Calculated properties

| Crystal | Space group | System | Theory | Remark | Result |
|---|---|---|---|---|---|
| monoclinic V₇Mg₃Si₅O₂₀ | C2/m | - | r²SCAN+U | - | bulk modulus 199 GPa |
| tetragonal ZrGaSi₂ (zirconium gallium silicide) | I4/mmm | - | r2SCAN | - | density 5.58 g/cm³; energy above competing phases 257 meV/atom; cohesive energy 4.71 eV/atom; states at Fermi level 0.50 per eV per atom |
| monoclinic MgCaGe₂O₆ | C2/c | (010)-oriented surface | r2SCAN | - | surface energy 0.98 J/m² |
| orthorhombic Fe-Ni compound Fe₂Ni | Pnma | (012)-oriented surface | r2SCAN | - | surface energy 2.46 J/m² |
| monoclinic AlCO₄ | Pm | - | r²SCAN+rVV10 | - | volume 15.8 Å³ per atom |
| triclinic copper metastannate (CuSnO₃) | P1̄ | - | r²SCAN+U | - | energy of formation -1.40 eV per atom |
| Hf2Si3Bi2 | P1 | - | r²SCAN+rVV10 | - | energy of formation -0.43 eV per atom |
| triclinic WMoO₅ (tungsten molybdenum oxide) | P1̄ | - | r²SCAN+rVV10 | - | energy of formation -2.23 eV per atom |
| Co2IrSn | F-43m | - | r2SCAN | - | energy of formation 0.05 eV per atom |
| trigonal Nb₂V₄O₉ (niobium vanadium oxide) | P3₁ | - | r2SCAN | - | gain of a non-collinear order over the lowest collinear one 7.5 meV per magnetic atom; gain of a non-collinear order with the crystal held 3.6 meV per magnetic atom; gain of a non-coplanar order over the lowest flat or collinear one 0.0 meV per magnetic atom; gain of the lowest order found, collinear or not, over the try's own 7.5 meV per magnetic atom; angle between the nearest spins that lie on no one line 169 °; net moment per magnetic atom with spins free to turn 0.00 μB |
| monoclinic rubidium ferrite (RbFeO₂) | Cc | - | r²SCAN+U | - | bulk modulus 61 GPa |
| orthorhombic magnesium silicon nitride | - | - | r2SCAN | - | volume 10.6 Å³ per atom |
| rhombohedral Ta-Mn-Co compound Ta₂Mn₃Co | R3̄m | (112̄0)-oriented surface | r2SCAN | - | surface energy 2.61 J/m² |
| NdTcAsO | P4/nmm | - | HSE06 | 4f levels left out | calculated band gap 0.00 eV |
| rhombohedral PbGeTe₂ | R3m | - | r²SCAN+rVV10 | - | net moment 0.00 μB per atom |
| tetragonal Ti-Co-Os compound Ti₃CoOs | I4mm | - | PBEsol | - | volume 14.0 Å³ per atom |